Computed values

Formula & Space group & Case & Method & Remark & Electron affinity (EA) [eV] & experimental value \\
\hline
Ge$_{2}$HSi$_{2}$ & - & two-dimensional crystal, H → Br in the outermost H layer & PBE & - & 4.86 & - \\
MoSeTe & P6$_{3}$mc, No. 186 & two-dimensional crystal, 3-layer slab & rev-vdW-DF2 & doubtful & 5.51 & - \\
AlO$_{4}$ScZn & R3m, No. 160 & (11$\bar{2}$0) slab, t$_{film}$ = 4.8 Å & LDA & - & 3.10 & - \\
beta-Si3N4 & P63/m & (0001) surface, 7.2 Å film & LDA & - & 4.17 & Si3N4 (amorphous): electron affinity = 2.1 eV \\